DFT results

4H-SiC in P63mc, Hf migration by the interstitial mechanism, path: the lowest for long-range travel within one plane, charge +4
functional: PBEsol
remark: a rival form or path lies close; not checked against measurements
lowest principal value of the migration dipole tensor, P_saddle − ⟨P_ground⟩ with the ground state averaged over its orientations (positive when it dilates the lattice): -20.7 eV
middle eigenvalue of ΔP = P_saddle − ⟨P_ground state⟩, with ⟨ ⟩ the average over orientations (positive for lattice expansion): -9.0 eV
highest principal value of the activation elastic dipole tensor (saddle point minus orientation-averaged ground state, positive for expansion): 34.7 eV